Calculated properties

According to rVV10, ZrB12 [Fm-3m] has a formation energy per atom of -0.20 eV/atom.